Simulation summary

r²SCAN gives Y2Co2Zn3 in C2/m, No. 12 an intraband plasma frequency of 2.28 eV, a root-mean-square Fermi velocity of 2.65 ×10⁵ m/s, a product of electrical resistivity ρ and carrier mean free path λ of 29.0 ×10⁻¹⁶ Ω m², a minimum plasma frequency of 1.43 eV, a largest intraband plasma frequency of 3.04 eV and an electrical resistivity times electron mean free path (ρ·λ) for transport along the best axis of 18.2 ×10⁻¹⁶ Ω m².